Calculated properties

| Crystal | System | Method | Remark | Result |
|---|---|---|---|---|
| Al_Si at the CoSi2(111)/3C-SiC(111) coincidence interface with Si termination on both sides | substitutional at the Si site under greatest compression, 1.10 nm² per solute, 9:13 supercell matching, rotation 13.9°, in-plane strain in SiC of 1.5% and 1.5% | r2SCAN meta-GGA | not checked against measurements; an idealized interface, with no sites tried inside the SiC | E_seg vs. substitutional solute in bulk CoSi2 (E_seg < 0: segregation favored) 0.02 eV |
| substitutional P on the Si site at the Si-terminated CoSi2(111)/N-terminated WC-type TaN(0001) coincidence interface | one impurity atom per 0.86 nm², near-coincidence match of 7:12 surface cells, in-plane rotation 10.9°, misfit accommodated by straining TaN -2.2% and -2.2% | r2SCAN meta-GGA | not checked against measurements; an idealized interface, with no sites tried inside the TaN; a lower structure may exist; the clean interface may be only metastable | minimum segregation energy over all sites, relative to a substitutional site in bulk CoSi2 (negative if bound) -0.24 eV |
| Mg substituting for Si at the Σ11 (113)[1-10] symmetric tilt grain boundary in fluorite CoSi2 | one solute atom per 0.94 nm² | GGA-PBEsol | not checked against measurements | minimum segregation energy over all sites, relative to a substitutional site in bulk CoSi2 (negative if bound) -1.10 eV |
| As substituting for Si at the coincidence interface of Si-terminated CoSi2(111) with β-Si3N4(0001) | substituting on the most compressed Si site, one solute atom per 0.49 nm², matched at 4:1 surface cells, rotated by 0°, Si3N4 strained by -1.2% and -1.2% | r2SCAN meta-GGA | not checked against measurements; an idealized interface, with no sites tried inside the Si3N4 | E_seg vs. substitutional solute in bulk CoSi2 (E_seg < 0: segregation favored) 0.95 eV |